MoPt2-type Pt$_2$V [Immm], -2.25% biaxial strain in the (010) plane, other dimensions held; MEAM (force field) (remark: without LO-TO splitting); top optical phonon: 243 cm⁻¹